[band alignment in G0W0 (on r2SCAN's bands)] orthorhombic Cs2AgI3 in Pnma, No. 62, (013) surface, against: Si (remark: about 0.3 eV less on a face of like energy): electron barrier height Φe from silicon at the most stable surface calculated with G0W0 = 2.69 eV
[band alignment in G0W0 (on r2SCAN's bands)] SrPr2Sc2O7 in Cmc21, (100) surface, against: Si (remark: from the mean of two faces 0.5 eV apart; about 0.4 eV more on a face of like energy; 4f levels left out): electron barrier height Φe from silicon at the most stable surface calculated with G0W0 = 4.97 eV